evGW0@r²SCAN gives Sc<sub>3</sub>InO<sub>6</sub> [No. 146] (on the lattice of Sc3VO6) a calculated lowest direct band-gap energy E<sub>dir</sub> of 6.432 eV and a median ħω of optical transitions of 10.48 eV.
DD-r²SCANH predicts that CaZrSeO<sub>6</sub> [No. 149] has a calculated lowest direct band-gap energy E<sub>dir</sub> of 4.959 eV.